Computed values

clean Si(100) surface in the p(2×2) buckled-dimer reconstruction, etch step (*Si)2(*SiCl)SiCl → the surface without it + SiCl2(g) (SiCl2 leaving, with its neighbour's Cl; once the site has reacted with 1 Cl2), A = 1.18 nm² per surface cell; rev-vdW-DF2//r²SCAN+rVV10 (remark: r2SCAN+rVV10 missed its lab check on barriers; for the first to leave a perfect terrace; it's only for a move to another site; the saddle may be that of another motion); energy barrier 3.12 eV; reverse barrier from the adsorbed products 0.72 eV; overall activation barrier including product desorption (maximum energy increase from any state to a subsequent one) 4.70 eV
(101)-oriented α-cristobalite SiO2 with 4.9 single surface silanol groups per square nanometer, etch step (*O)3Si(CF3) + HCl(g) → (*O)3SiCl + CHF3(g) (HCl replacing CF3), 1.63 nm² slab model; rev-vdW-DF2//r²SCAN+rVV10 (remark: r2SCAN+rVV10 missed its lab check on barriers); activation energy Ea with respect to the adsorbed reactant state 2.50 eV; transition-state energy relative to the separated reactants 2.25 eV; reverse barrier from the adsorbed products 3.79 eV